Calculations on As on Si's site next to interstitial O in diamond cubic Si (Fd-3m) (charge +1, Cs symmetry, atom: the defect's O, with 2 Si as neighbours) with r²SCAN yield an Einstein frequency along the stiffest axis (all other atoms fixed) of 1029 cm⁻¹, an Einstein wavenumber along the intermediate principal axis (all other atoms fixed) of 206 cm⁻¹ and an Einstein-oscillator wavenumber ν̃_E for one atom vibrating along its axis of smallest force constant in an otherwise rigid lattice of 137 cm⁻¹.

With r²SCAN, we obtain for interstitial hydrogen next to a vacant oxygen site in low quartz (O2Si) (charge +1, C1 symmetry, atom: the defect's H, with 1 Si as neighbours) (remark: further local modes may be missing) an Einstein frequency along the stiffest axis (all other atoms fixed) of 2274 cm⁻¹, an Einstein wavenumber along the intermediate principal axis (all other atoms fixed) of 848 cm⁻¹ and an Einstein-oscillator wavenumber ν̃_E for one atom vibrating along its axis of smallest force constant in an otherwise rigid lattice of 827 cm⁻¹.

Calculations on interstitial oxygen in diamond (C) (charge 0, C2 symmetry, atom: the defect's O, with 2 C as neighbours) with r²SCAN yield an Einstein frequency along the stiffest axis (all other atoms fixed) of 1582 cm⁻¹, an Einstein wavenumber along the intermediate principal axis (all other atoms fixed) of 760 cm⁻¹ and an Einstein-oscillator wavenumber ν̃_E for one atom vibrating along its axis of smallest force constant in an otherwise rigid lattice of 307 cm⁻¹.

With r²SCAN, we obtain for a nitrogen atom occupying an oxygen lattice site in cuprite (Cu2O) (charge -1, Td symmetry, atom: the defect's N, with 4 Cu as neighbours) an Einstein frequency along the stiffest axis (all other atoms fixed) of 649 cm⁻¹, an Einstein wavenumber along the intermediate principal axis (all other atoms fixed) of 648 cm⁻¹ and an Einstein-oscillator wavenumber ν̃_E for one atom vibrating along its axis of smallest force constant in an otherwise rigid lattice of 647 cm⁻¹.

With r²SCAN, we obtain for interstitial oxygen next to a silicon atom occupying a hafnium lattice site in HfZrO4 (hafnium zirconium oxide) (Pc) (polar orthorhombic phase, Hf and Zr in alternate (001) planes, charge 0, C1 symmetry, atom: the defect's Si, with 6 O as neighbours) (remark: the structure may be metastable in r2SCAN) an Einstein frequency along the stiffest axis (all other atoms fixed) of 587 cm⁻¹, an Einstein wavenumber along the intermediate principal axis (all other atoms fixed) of 464 cm⁻¹ and an Einstein-oscillator wavenumber ν̃_E for one atom vibrating along its axis of smallest force constant in an otherwise rigid lattice of 393 cm⁻¹.

With RPBE at r2SCAN's lattice, we obtain for antisite oxygen on the nitrogen sublattice in sinoite (N2OSi2) (charge -1, C1 symmetry, atom: the defect's O, with 2 Si as neighbours) an Einstein frequency along the stiffest axis (all other atoms fixed) of 917 cm⁻¹.

Calculations on interstitial nitrogen in monoclinic HfO2 (charge -1, at a 3-fold site of O, C1 symmetry, atom: the defect's N, with 1 O and 3 Hf as neighbours) with r²SCAN (remark: the structure may be metastable in r2SCAN) yield an Einstein frequency along the stiffest axis (all other atoms fixed) of 695 cm⁻¹, an Einstein wavenumber along the intermediate principal axis (all other atoms fixed) of 660 cm⁻¹ and an Einstein-oscillator wavenumber ν̃_E for one atom vibrating along its axis of smallest force constant in an otherwise rigid lattice of 506 cm⁻¹.

With r²SCAN, we obtain for interstitial H next to interstitial H in wurtzite GaN (P63mc) (charge 0, C3v symmetry, atom: the other of the defect's two H, with 1 H as neighbours) an Einstein frequency along the stiffest axis (all other atoms fixed) of 3221 cm⁻¹, an Einstein wavenumber along the intermediate principal axis (all other atoms fixed) of 713 cm⁻¹ and an Einstein-oscillator wavenumber ν̃_E for one atom vibrating along its axis of smallest force constant in an otherwise rigid lattice of 708 cm⁻¹.

Calculations on a nitrogen atom occupying a carbon lattice site next to a nitrogen atom occupying a carbon lattice site in 4H-CSi (4H polytype, charge 0, Cs symmetry, atom: the defect's N with the shorter distance to its nearest Si, with 3 Si as neighbours) with r²SCAN yield an Einstein frequency along the stiffest axis (all other atoms fixed) of 723 cm⁻¹, an Einstein wavenumber along the intermediate principal axis (all other atoms fixed) of 701 cm⁻¹ and an Einstein-oscillator wavenumber ν̃_E for one atom vibrating along its axis of smallest force constant in an otherwise rigid lattice of 436 cm⁻¹.

Calculations on interstitial oxygen in w-AlN (charge -2, C3v symmetry, atom: the defect's O, with 3 Al as neighbours) with HSE06 at r2SCAN's lattice yield an Einstein frequency along the stiffest axis (all other atoms fixed) of 674 cm⁻¹.

Calculations on a phosphorus atom occupying an aluminum lattice site in α-Al2O3 (charge 0, C3 symmetry, atom: the defect's P, with 3 O as neighbours) with PBEsol at r2SCAN's lattice yield a highest single-atom vibrational wavenumber in a 80-site cell with one k-point and all other atoms frozen of 409 cm⁻¹.

With r²SCAN, we obtain for interstitial silicon in beta-N4Si3 (P6_3/m) (charge +2, C1 symmetry, atom: the defect's Si, with 4 N as neighbours) an Einstein frequency along the stiffest axis (all other atoms fixed) of 312 cm⁻¹, an Einstein wavenumber along the intermediate principal axis (all other atoms fixed) of 263 cm⁻¹ and an Einstein-oscillator wavenumber ν̃_E for one atom vibrating along its axis of smallest force constant in an otherwise rigid lattice of 141 cm⁻¹.

With r²SCAN, we obtain for Sn on Ga's site next to interstitial O in InGaZnO4 (P2/m) (Ga and Zn ordered in rows, charge -1, Cs symmetry, atom: the defect's O, with 2 Zn and 1 Sn as neighbours) (remark: further local modes may be missing) an Einstein frequency along the stiffest axis (all other atoms fixed) of 753 cm⁻¹, an Einstein wavenumber along the intermediate principal axis (all other atoms fixed) of 683 cm⁻¹ and an Einstein-oscillator wavenumber ν̃_E for one atom vibrating along its axis of smallest force constant in an otherwise rigid lattice of 263 cm⁻¹.

With r²SCAN, we obtain for interstitial hydrogen next to a nitrogen atom occupying an oxygen lattice site in cubic O3Sc2 (charge 0, C1 symmetry, atom: the defect's H, with 1 N and 3 Sc as neighbours) an Einstein frequency along the stiffest axis (all other atoms fixed) of 3209 cm⁻¹, an Einstein wavenumber along the intermediate principal axis (all other atoms fixed) of 916 cm⁻¹ and an Einstein-oscillator wavenumber ν̃_E for one atom vibrating along its axis of smallest force constant in an otherwise rigid lattice of 663 cm⁻¹.

Calculations on interstitial hydrogen next to a sodium atom occupying a zinc lattice site in zincblende SZn (charge 0, C3v symmetry, atom: the defect's H, with 1 S as neighbours) with r²SCAN yield an Einstein frequency along the stiffest axis (all other atoms fixed) of 2585 cm⁻¹, an Einstein wavenumber along the intermediate principal axis (all other atoms fixed) of 501 cm⁻¹ and an Einstein-oscillator wavenumber ν̃_E for one atom vibrating along its axis of smallest force constant in an otherwise rigid lattice of 497 cm⁻¹.

Calculations on F on O's site in bixbyite In2O3 (Ia-3) (charge +1, C1 symmetry, atom: the defect's F, with 4 In and 2 O as neighbours) with PBEsol at r2SCAN's lattice yield an Einstein frequency along the stiffest axis (all other atoms fixed) of 353 cm⁻¹.

Calculations on interstitial hydrogen next to a fluorine atom occupying a sulfur lattice site in 2H-MoS2 (2H polytype, at the measured lattice, charge 0, Cs symmetry, atom: the defect's H, with 1 Mo and 1 F as neighbours) with r²SCAN yield an Einstein frequency along the stiffest axis (all other atoms fixed) of 2091 cm⁻¹, an Einstein wavenumber along the intermediate principal axis (all other atoms fixed) of 799 cm⁻¹ and an Einstein-oscillator wavenumber ν̃_E for one atom vibrating along its axis of smallest force constant in an otherwise rigid lattice of 632 cm⁻¹.

Calculations on interstitial hydrogen next to a vacant oxygen site in MgO (magnesium oxide) (Fm-3m) (charge +1, Oh symmetry, atom: the defect's H, with 6 Mg as neighbours) with r²SCAN (remark: the H fills the vacancy) yield an Einstein frequency along the stiffest axis (all other atoms fixed) of 991 cm⁻¹, an Einstein wavenumber along the intermediate principal axis (all other atoms fixed) of 988 cm⁻¹ and an Einstein-oscillator wavenumber ν̃_E for one atom vibrating along its axis of smallest force constant in an otherwise rigid lattice of 982 cm⁻¹.

Calculations on interstitial hydrogen next to a fluorine atom occupying an oxygen lattice site in monoclinic O2Zr (charge 0, at a 3-fold site of O, C1 symmetry, atom: the defect's H, with 3 Zr, 1 F and 3 O as neighbours) with r²SCAN yield an Einstein frequency along the stiffest axis (all other atoms fixed) of 1361 cm⁻¹, an Einstein wavenumber along the intermediate principal axis (all other atoms fixed) of 1314 cm⁻¹ and an Einstein-oscillator wavenumber ν̃_E for one atom vibrating along its axis of smallest force constant in an otherwise rigid lattice of 895 cm⁻¹.

With HSE06 at r2SCAN's lattice, we obtain for a carbon atom occupying a nitrogen lattice site next to a beryllium atom occupying a boron lattice site in BN (F-43m) (charge 0, C3v symmetry, atom: the defect's C, with 3 B and 1 Be as neighbours) an Einstein frequency along the stiffest axis (all other atoms fixed) of 965 cm⁻¹.